DFT results

Calculations on Cu2Ag4GaSn in Amm2 with DFT (LDA) (remark: doubtful: it includes the strain energy of another functional's geometry) yield a formation energy of 0.05 eV per atom.

With DFT-PBE, we obtain for Mn₂AsPO₈ in Amm2, No. 38 a formation energy of -1.67 eV per atom.

Calculations on a (112̄0)-oriented surface of SnPb₄Se₅ in R3̄m, No. 166 (6.6 Å slab) with DFT-PBE yield an electron affinity of 3.97 eV.

With hybrid DFT (HSE06), we obtain for ordered GeS₀.₅Te₀.₅ in Cm, No. 8 a computed band gap of 1.04 eV.

With HSE06@PBE, we obtain for a freestanding sheet of MoSeTe in Pmma, No. 51 (2 ML) a computed band gap of 1.35 eV.

With DFT-PBEsol, we obtain for hexagonal close-packed palladium a lattice constant a of 2.719 Å and a lattice constant c of 4.558 Å.

With PBE+D3(BJ), we obtain for ordered BiSbSe₀.₅Te₂.₅ in C2/m, No. 12 a volume of 31.7 Å³ per atom.

Calculations on a slab model of the (110) surface of PbAg (thickness ≈ 13 Å, Li substituted for the outermost Ag) with BLYP yield a computed band gap of 0.00 eV.